BiLi6Sb in C2/m was studied in HSE06 hybrid DFT (remark: doubtful: it includes the strain energy of another functional's geometry), where its energy of mixing from Li3Bi and Li3Sb in the P63/mmc structure equals 1.048 meV/atom.